{"formula": "amorphous HfO2 with 6.7 OH per nm²", "case": "reaction O-H* + ZrCp(NMe2)3 → O-Zr(C5H5)(NMe2)2* + HNMe2 (ZrCp(NMe2)3 = (cyclopentadienyl)tris(dimethylamido)zirconium) at a full inhibitor layer of aniline (bound by aniline + OH* → C6H6N* + H2O; 4.2 per nm²), 1.19 nm² cell, gas at 10 Pa", "xc": "transition-state theory on optB88-vdW//r2SCAN+rVV10", "remark": "not checked against measurements; a surface atom is drawn up, over an unknown barrier; from a constrained structure, not a true saddle; one patch of a glass that a learned potential made; with estimated vibrations", "common logarithm of the net per-site reaction rate in s⁻¹ at 150 °C, competition from other reactions ignored": -17.9, "common logarithm of the net per-site reaction rate in s⁻¹ at 250 °C, competition from other reactions ignored": -15.5, "common logarithm of the net per-site reaction rate in s⁻¹ at 350 °C, competition from other reactions ignored": -13.8}
{"formula": "pristine W(110)", "case": "reaction MoCl5 → MoCl4* + Cl* at a full inhibitor layer of acetone (bound by acetone → C3H5O* + ½ H2; 4.7 per nm²), supercell area 1.48 nm², p_gas = 10 Pa", "xc": "transition-state theory on optB88-vdW//r2SCAN+rVV10", "remark": "not checked against measurements; a product has no bond to the surface, and might desorb; an unconfirmed saddle; each molecule is taken to wait as the bound ion; the adsorbed precursor is ionized, so this holds only at about one per cell; the inhibitors move aside, over an unknown barrier; the product can fall back, so it assumes a further step that takes 1 s; with estimated vibrations", "common logarithm of the net per-site reaction rate in s⁻¹ at 250 °C, competition from other reactions ignored": -4.6, "common logarithm of the net per-site reaction rate in s⁻¹ at 400 °C, competition from other reactions ignored": -4.5, "common logarithm of the net per-site reaction rate in s⁻¹ at 550 °C, competition from other reactions ignored": -6.1}
{"formula": "pristine Cu(111)", "case": "reaction Ru(tmm)(CO)3 → Ru(tmm)(CO)2* + CO* (Ru(tmm)(CO)3 = tricarbonyl(trimethylenemethane)ruthenium) at a full inhibitor layer of p-toluidine (bound by toluidine → C7H8N* + ½ H2; 4.0 per nm²), supercell area 1.48 nm², p_gas = 10 Pa", "xc": "transition-state theory on optB88-vdW//r2SCAN+rVV10", "remark": "not checked against measurements; a surface atom is drawn up, over an unknown barrier; an unconfirmed saddle; the inhibitors move aside, over an unknown barrier; the product can fall back, so it assumes a further step that takes 1 s; with estimated vibrations", "common logarithm of the net per-site reaction rate in s⁻¹ at 150 °C, competition from other reactions ignored": -24.2, "common logarithm of the net per-site reaction rate in s⁻¹ at 250 °C, competition from other reactions ignored": -22.1, "common logarithm of the net per-site reaction rate in s⁻¹ at 350 °C, competition from other reactions ignored": -20.7}
{"formula": "pristine Ru(0001)", "case": "reaction CH3S* + H2O → MeSH + OH* at a full inhibitor layer of methanethiol (bound by MeSH → CH3S* + ½ H2; 6.3 per nm²), supercell area 1.57 nm², p_gas = 10 Pa", "xc": "transition-state theory on r2SCAN+rVV10", "remark": "this method missed its lab check on layers' densities and losses; a higher saddle may lie on the way; the loss may only thin the layer", "common logarithm of the net per-site reaction rate in s⁻¹ at 150 °C, competition from other reactions ignored": -13.0, "common logarithm of the net per-site reaction rate in s⁻¹ at 250 °C, competition from other reactions ignored": -9.5, "common logarithm of the net per-site reaction rate in s⁻¹ at 350 °C, competition from other reactions ignored": -7.1, "common logarithm of the net per-site reaction rate in s⁻¹ at 450 °C, competition from other reactions ignored": -5.4}
{"formula": "α-cristobalite SiO2(101) surface with 4.9 Cl atoms per nm²", "case": "reaction MoOCl4 → MoOCl4* (with its Mo=O added across a bond of the surface's Si, which opens), supercell area 1.63 nm², p_gas = 10 Pa", "xc": "transition-state theory on ωB97M-V//r2SCAN+rVV10", "remark": "r2SCAN+rVV10 missed its lab check on sticking probabilities; the product can fall back, so it assumes a further step that takes 1 s; with estimated vibrations", "common logarithm of the net per-site reaction rate in s⁻¹ at 150 °C, competition from other reactions ignored": -36.2, "common logarithm of the net per-site reaction rate in s⁻¹ at 250 °C, competition from other reactions ignored": -31.9, "common logarithm of the net per-site reaction rate in s⁻¹ at 350 °C, competition from other reactions ignored": -29.0, "common logarithm of the net per-site reaction rate in s⁻¹ at 450 °C, competition from other reactions ignored": -26.9}
{"formula": "clean (100)-oriented TiN surface", "case": "reaction AlH3(NMe3) → AlH3* + NMe3* (AlH3(NMe3) = trihydrido(trimethylamine)aluminium), supercell area 1.16 nm², p_gas = 10 Pa", "xc": "transition-state theory on optB88-vdW//r2SCAN+rVV10", "remark": "r2SCAN+rVV10 missed its lab check on sticking probabilities; a lower path may exist; its electronic state is in doubt; the product can fall back, so it assumes a further step that takes 1 s; the saddle may be that of another motion", "common logarithm of the net per-site reaction rate in s⁻¹ at 150 °C, competition from other reactions ignored": 2.9, "common logarithm of the net per-site reaction rate in s⁻¹ at 250 °C, competition from other reactions ignored": 2.3, "common logarithm of the net per-site reaction rate in s⁻¹ at 350 °C, competition from other reactions ignored": 1.8, "common logarithm of the net per-site reaction rate in s⁻¹ at 450 °C, competition from other reactions ignored": 0.6}